{"formula": "orthorhombic Nb2B3", "sg": "Cmcm, #63", "case": "crystal structure from r2SCAN, cell edges c, a, b in order of increasing length", "xc": "LAK", "G/A (ballistic) across (111) [×10¹⁵ S/m²]": 0.731}
{"formula": "orthorhombic TaNi3", "sg": "Pmmn, #59", "case": "r²SCAN geometry, a < c < b setting", "xc": "HSE06", "G/A (ballistic) across (111) [×10¹⁵ S/m²]": 0.533}